A 2D form of Sn4VTaS2Se10 was studied in PET-OMat-S (machine-learned potential), where its enthalpy of mixing from the two-dimensional end members VSn2SSe5 and TaSn2SSe5 of the same structure type equals -3.423 meV per atom.